compound; symmetry; system; functional; remark; result
first transition state in the aqueous cleavage of the Si-P bond of SiH2(OH)-PH2 (a cluster model of phosphorus-doped silicon) by HF2⁻ with NH4⁺; -; "3 further explicit waters, etchant at 1 mol/L, its parts already together, associative path; at this point: Si-F forms and 2 H transfers"; ωB97M-V/SMD//B3LYP-D4; -; "Wiberg bond index (WBI) for the Si-P bond to the departing group 0.94; IAO charge on the central Si atom 1.00 e; leaving P atom charge (IAO) -0.16 e; Wiberg bond index (WBI) for the incipient Si–F bond 0.12"
adsorbed CH₂NH on Al-terminated NiAl(100); -; -; rev-vdW-DF2; this method missed its lab check; "binding energy to the surface (negative if bound) -2.84 eV; formation energy w.r.t. CH₄(g) + NH₃(g) + H₂(g) -0.43 eV"
aqueous conversion of [Ce(C6H15NO3)(H2O)5]³⁺ (capped square antiprismatic, doublet, ligand bound by 3 alcohol OH and 1 amine N, protonated at coordinated alcohol O ×3) to [Ce(C6H15NO3)(H2O)6]³⁺ (bicapped square antiprismatic, doublet, ligand bound by 3 alcohol OH and 1 amine N, protonated at coordinated alcohol O ×3); -; "balanced by liquid water; ligand, in any protonation state: triethanolamine"; LC-ωPBE-D3(BJ)/SMD//B3LYP-D4 with no outer waters; not checked against measurements; standard Gibbs free energy change at 25 °C 22.5 kJ/mol
a-Ga-Zn-O (cation ratio Ga:Zn = 5:1); -; "Ga atom (neighbours O at 1.84, 1.84 and 1.87 Å; H at 1.55 Å; nearest metal Ga at 2.78 Å; 1.55 Å from the defect) at an O vacancy holding two H (charge 0; as two H on metals; the missing O was bonded to 3 Ga; nearest metals Ga at 1.7 Å, Ga at 1.9 Å, Ga at 2.3 Å, Ga at 3.3 Å and Ga at 3.4 Å)"; r²SCAN; "not checked against measurements; a learned potential made the glass; with the core hole its sign may differ"; "Ga 1s BE shift (initial state only) vs. mean Ga BE of the defect-free film 0.05 eV; initial-state ΔBE(Ga 1s) vs. the same atom without the defect -0.03 eV"
AlN; -; Ge_Al–O_N complex, charge 0, Cs symmetry, atom: the defect's O, with 3 Al as neighbours; HSE06 at r²SCAN's lattice; -; Einstein frequency along the stiffest axis (all other atoms fixed) 631 cm-1
reaction Hf(NH2)CpCl2* → Hf(NH2)Cl2* + (Cp)* on Hf/N-terminated HfN(100); -; -; rev-vdW-DF2; "this method missed its lab check; close to its periodic image, so may depend on the cell's size"; transition-state energy relative to the adsorbed reactant 0.87 eV
Ni2Si; Pnma; In on Ni's site, the lowest of the inequivalent sites, rich limits set by the pure elements or spontaneous vacancies, ignoring other compounds; r²SCAN; not checked against measurements; "defect formation energy of dissolved In, Ni-rich chemical potentials, bulk In reference 3.02 eV; defect formation energy of dissolved In, Si-rich chemical potentials, bulk In reference 2.23 eV"
Si–O bond cleavage in Si(OH)F₂-OSi(OH)₃ (SiO₂ cluster model) by two HF molecules in aqueous solution; -; with 3 extra water molecules treated explicitly, 1 mol L⁻¹ preassembled etchant, via an associative pathway; PBE0-D3(BJ)/SMD//B3LYP-D4; this method missed its lab check; "free energy of the pre-reaction complex with respect to the isolated reactants at 25 °C 6.6 kJ/mol; Gibbs energy of activation Δ‡G for TS1 measured from the isolated reactants (formation of the Si-F bond, 25 °C) 34.3 kJ/mol; relative Gibbs energy of intermediate 1 (adduct, 25 °C, separated reactants = 0) 7.1 kJ/mol; Gibbs free energy of TS2 (3 H transfers) relative to the separated reactants at 25 °C 16.0 kJ/mol; ΔG of the second intermediate vs. separated reactants (adduct, 25 °C) 11.1 kJ/mol; G(TS3) − ΣG(isolated reactants) for Si–F bond making with H transfer at 25 °C 35.0 kJ/mol"
silanol-terminated SiO₂(101) in the α-cristobalite structure, α_OH = 4.9 OH/nm² (single silanols only); -; "reaction O-SiHMe2* + O3 → O-SiMe2(OOOH)* (oxidant's insertion; following O-H* + SiH2Me2 → O-SiHMe2* + H2; the grafted Si is bonded to one O of the surface), 1.63 nm² simulation cell"; ωB97M-V//r²SCAN+rVV10; "not checked against measurements; one determinant describes ozone poorly"; "activation barrier from the adsorbed state 0.46 eV; transition state energy with respect to the isolated reactants 0.14 eV; ΔE‡_rev 4.27 eV; max(E_j − E_i) over all states i and later states j of the reaction path 0.46 eV"
amorphous multicomponent oxide with In, Ga and Zn cations in a mole ratio of 3:1:2; -; "Zn atom (neighbours O at 2.00, 2.06, 2.08, 2.15 and 2.15 Å; nearest metal Zn at 3.04 Å; 2.56 Å from the defect) at interstitial H (charge +1; as a hydroxyl; nearest metals In at 2.4 Å, In at 2.4 Å, Ga at 2.4 Å, Zn at 2.6 Å and Zn at 3.2 Å)"; r²SCAN; "such values missed their lab check; a learned potential made the glass"; "⁶⁷Zn quadrupole coupling constant (C_Q) -8.0 MHz; η (EFG) 0.64"
MgO; -; B_Mg–F_O complex, charge +1, spin 1/2, about Cs symmetry, nucleus: Mg with 6 O at 2.04 to 2.11 Å and 1 B at 2.54 Å, 2.54 Å from the atom with the most spin, mean of 2 alike; r²SCAN on HSE06 geometries; -; "magnesium-25 quadrupole coupling constant eQV_zz/h -1.31 MHz; ∫(ρ↑ − ρ↓) dV over the atom's Voronoi cell 0.006 electrons"
gaseous LaCl3(CO); -; name: carbonyltrichlorolanthanum; binary-encounter-Bethe (BEB) theory on G0W0 levels//ωB97X-D3(BJ); not checked against measurements; "100 eV total electron ionisation (EI) cross-section 17.9 Å²; 200 eV total electron ionisation (EI) cross-section 13.9 Å²; 500 eV total electron ionisation (EI) cross-section 8.02 Å²; 1000 eV total electron ionisation (EI) cross-section 4.83 Å²"
Rh(acac)3* → Rh(acac)2* + acac* on O-precovered Rh(211) (5.6 O/nm²); -; 1.78 nm² cell, acac: acetylacetonate; r²SCAN+rVV10//rev-vdW-DF2; "the same calculation in rev-vdW-DF2 missed its lab check on clean surfaces' barriers; any barrier to entering the layer is left out; DFT didn't follow the whole path; the slab's lower magnetic state isn't used"; saddle-point energy with respect to the gaseous reactant -0.83 eV
4H-SiC; -; Re_Si center, 4H polytype, charge 0, spin 1/2, on the hexagonal site of Si, about Cs symmetry, nucleus: Si with 4 C at 1.88 to 1.89 Å, 3.13 Å from the atom with the most spin; HSE06; a mean over unlike nuclei or directions; "∫(ρ↑ − ρ↓) dV over the atom's Voronoi cell 0.018 electrons; integrated s spin density inside the atomic PAW sphere 0.006 electrons; integrated p spin density inside the atomic PAW sphere 0.009 electrons; d-orbital spin population in the atom's PAW sphere 0.001 electrons"
one F atom on free-standing monolayer h-BN with a single N vacancy; -; the relaxed defect's two sides differ, and one is called the upper; RPBE-D3(0) on r²SCAN+rVV10 geometries; "r2SCAN+rVV10 missed the one such barrier measured; partly strain, at r2SCAN+rVV10's lattice constant"; "E_TS for permeation (relative to the free atom) -2.51 eV; through-sheet TS energy relative to ½ F₂ -1.54 eV; TS energy for passing through the layer relative to the pristine-layer adatom -0.72 eV"
vanadium-doped P6₃mc ZnO with 1.39% substitution on the zinc sublattice (5.9×10²⁰ dopant atoms/cm³); -; periodically repeated neutral dopants, lattice constants fixed at the undoped r2SCAN values, no SOC; r²SCAN; not checked against measurements; scattering potential of the dopant for conduction electrons (product of cell volume and r.m.s. matrix element, wave vector change 0.40 Å⁻¹, 0.54 eV from the band edge) 9 eV Å³
InGaZnO₄ in non-crystalline form; -; reaction Ga-O + H2O → Ga-OH + H-O of one molecule with one Ga-O bond, reaction at Ga in 4-fold O coordination, cleaving a representative 1.84 Å bond to O that is linked to 2 Ga and 1 Zn at 115° and 122° to the cleaved bond; r²SCAN+rVV10; "a learned potential made the glass; other bonds change too"; ZPE correction to the energy of the unreacted molecule next to the bond (relative to the free gas and bare glass) 0.08 eV
Sc₂O₃ (bixbyite), (111) surface, no adsorbates; -; reaction Sc(Me2amd)* + H(Me2amd)(g) → Sc(Me2amd)2* + H* (on O) (Me2amd = N,N'-dimethylacetamidinate) at a top Sc atom (originally bonded to 5 O), in-plane supercell area: 1.67 nm2; rev-vdW-DF2//r²SCAN+rVV10; "not checked against measurements; a state may be metastable"; ΔE_uptake of the ligand -0.23 eV
iron on the gallium site near the interface of a-Al₂O₃ on a-InGa₃Zn₂O₈; -; distance to interface 1 = 0.4 Å, in a-InGa₃Zn₂O₈, O coordination number 4; HSE06; "one site in one model; the glass itself may hold the carrier; includes a wider rearrangement of the stack; not converged with the cell's size; an unsure charge correction"; "ε(+3/+2) − E_VBM, a-InGa₃Zn₂O₈ 0.78 eV; energy from the +3/+2 transition level up to the amorphous InGa₃Zn₂O₈ CBM 2.08 eV; ε(+3/+2) − E_VBM, a-Al₂O₃ 0.52 eV; energy from the +3/+2 transition level up to the amorphous Al₂O₃ CBM 4.92 eV; ε(+1/0) − E_VBM, a-InGa₃Zn₂O₈ 1.90 eV; energy from the +1/0 transition level up to the amorphous InGa₃Zn₂O₈ CBM 0.96 eV"
a-In-Ga-O (cation ratio In:Ga = 2:1); -; "O atom (bonded to 3 In; to 2 In and 1 Ga without the defect; 3.82 Å from the defect) at an O vacancy holding one H (charge -1; as H on metal; the missing O was bonded to 2 In and 2 Ga; nearest metals In at 1.6 Å, In at 2.0 Å, Ga at 2.2 Å, Ga at 3.0 Å and Ga at 3.3 Å)"; r²SCAN; "such values missed their lab check; a learned potential made the glass; it may ionize in a larger cell; metals trap two of the electrons, and in HSE06 such forms are almost never as stable as charge +1; includes a lasting rearrangement of the glass"; "C_Q (e²qQ/h) of ¹⁷O -2.78 MHz; η (EFG) 0.71"
Si; -; complex of a substitutional Au impurity and an interstitial vanadium atom, charge 0, spin 1, about C3v symmetry, nucleus: Si with 4 Si at 2.35 to 2.36 Å, 8.22 Å from the atom with the most spin, mean of 3 alike; HSE06; the isotropic part lacks core polarization; "²⁹Si principal hyperfine coupling constant (smallest in magnitude) 4.81 MHz; intermediate-magnitude principal value of the ²⁹Si hyperfine tensor 4.94 MHz; ²⁹Si HF tensor principal value A_ii (largest in magnitude) 8.82 MHz"
amorphous multicomponent oxide with In, Ga and Zn cations in a mole ratio of 1:1:4; -; O atom (bonded to 1 In, 1 Ga and 1 Zn at 1.84 to 2.01 Å), melt-quench model no. 6, without defects; HSE06 on r²SCAN geometries; "such values missed their lab check; a learned potential made the glass; the sign means little, as η is near 1"; C_Q (e²qQ/h) of ¹⁷O 5.33 MHz
the reaction H2* → 2 H* on Al/Rh-terminated RhAl(110) precovered with 6.9 Cl per nm²; -; 1.01 nm² cell; r²SCAN+rVV10//rev-vdW-DF2; not checked against measurements; energy change of the surface reaction, each species adsorbed on its own -0.54 eV
step SiH₃Cl* → SiH₂Cl* + H* on EtCp-precovered NiSi(111) (Ni/Si termination, 1.9 EtCp nm⁻²); -; periodic surface cell of 1.54 square nanometres; optB88-vdW//rev-vdW-DF2; "the same calculation in rev-vdW-DF2 missed its lab check on clean surfaces' barriers; an adsorbed state may be short-lived; no saddle, as the path falls straight to the products"; maximum energy along the proposed reaction path, relative to the adsorbed reactant 0.17 eV